Computed values

At the r²SCAN level, Al substituting for Cu at the (101)[010] symmetric tilt grain boundary in θ-CuAl2 (solute concentration per unit boundary area: 1.08 nm⁻²) (remark: not checked against measurements; a lower structure of the clean boundary exists; the solute's site lies off the boundary plane) shows a segregation energy from the same sort of site in bulk CuAl2 (negative if bound) (most stable site) of -0.02 eV.